## orthorhombic MoF4 [Fdd2]
r²SCAN+U results
mass density: 4.03 g/cm^3
energy relative to the most stable decomposition products: 24 meV per atom